Simulation summary

dissociation of adsorbed CH3CH2I into adsorbed CH3CHI and H on Ru(0001) at an EtCp precoverage of 1.9 nm⁻², in-plane cell area 1.59 nm²; optB88-vdW//rev-vdW-DF2 (remark: not checked against measurements); Δ_rE for separately adsorbed species: 1.54 eV
AlF3(ads) → AlF2(ads) + F(ads) on the Rh(100) surface; r2SCAN+rVV10//rev-vdW-DF2 (remark: this method puts whole depositions too far uphill); Δ_rE for separately adsorbed species: 0.71 eV
otherwise hydrogen-covered InN(0001) surface, reaction SiH4(g) + NH2* → NH(SiH3)* + H2(g) (exchange with a surface group; the molecule's Si atom gives one of its own H atoms to the leaving group, and takes the surface's) at a surface In atom, 75% H coverage of the top-layer atoms, H bonded to a neighbouring In, lateral cell area 1.30 nm²; HSE06-D3(BJ)//r2SCAN+rVV10 (remark: not checked against measurements; the surface rearranged as it relaxed); overall reaction energy, from separated reactants to separated products: -0.36 eV
reaction Al(MeCp)Cl* → Al(MeCp)* + Cl* on Al-terminated D023-ZrAl3(110); RPBE//rev-vdW-DF2 (remark: this method puts whole depositions too far uphill); Δ_rE for separately adsorbed species: -0.26 eV
RuCl4* + AlH2* -> AlH2Cl* + RuCl3* on Al/Ru-terminated RuAl (110); r2SCAN+rVV10//rev-vdW-DF2 (remark: this method puts whole depositions too far uphill; the slab's lower magnetic state isn't used); Δ_rE for separately adsorbed species: -0.58 eV
Mo(HBr)(NH)Br3* → Mo(NH)Br3* + HBr* on the Mo/N-terminated β-Mo2N(001) surface; RPBE//rev-vdW-DF2 (remark: this method puts whole depositions too far uphill; the program warned about an electronic state); Δ_rE for separately adsorbed species: -0.04 eV
CCHCHCHCO(ads) → CCHCHCHC(ads) + O(ads) on the Ir(100) surface; optB88-vdW//rev-vdW-DF2 (remark: not checked against measurements); Δ_rE for separately adsorbed species: -0.09 eV
reaction CoCp2* → Co(Cp)* + (Cp)* on Co/Si-terminated CoSi(100); r2SCAN+rVV10//rev-vdW-DF2 (remark: this method puts whole depositions too far uphill; the energy of spin polarization is rev-vdW-DF2's; may be off by tenths of an eV, from the treatment of spin; the slab's lower magnetic state isn't used); Δ_rE for separately adsorbed species: -2.03 eV
otherwise H-saturated Ge(001)(2×1), reaction SiHCl3(g) → SiHCl2* + Cl* (dissociative adsorption; SiHCl2 goes to the Ge atom and Cl to the B atom) at the two atoms of one dimer (bare Ge and bare B), A = 2.56 nm² per surface cell; r2SCAN+rVV10 (remark: not checked against measurements; its electronic state is in doubt); energy of the product relative to the separated reactants: -1.30 eV
the reaction cyclo[CH2CH2CHCHCH]* → CpH* + H* on Al-terminated NiAl(100); RPBE//rev-vdW-DF2 (remark: not checked against measurements); Δ_rE for separately adsorbed species: -0.31 eV
the reaction SiH2Cl2* → SiH2Cl* + Cl* on Ni/Si-terminated NiSi(111) precovered with 0.6 iPr-dad per nm², 1.54 nm² cell, iPr-dad: 1,4-diisopropyl-1,4-diazabutadiene; r2SCAN+rVV10//rev-vdW-DF2 (remark: not checked against measurements); Δ_rE for separately adsorbed species: -1.60 eV
hydrogen-passivated Si0.5Ge0.5(100)-2×1 surface with a single H bonded to every dimer atom, etch step F2(g) → F (on the site's neighbour Si) + F (on the site's own Si), with the surface's Si-Si (the named bond) parted (the first reaction of F2 near the Si-Si back bond of (*GeH)(*Si)2SiH), near the site: one Si that starts bonded to Si at 2.35, Si at 2.36, Si at 2.40 and Ge at 2.41 Å, 1.22 nm² cell; rev-vdW-DF2//r2SCAN+rVV10 (remark: not checked against measurements; one random arrangement of the alloy); E(product) − E(separated reactants): -6.70 eV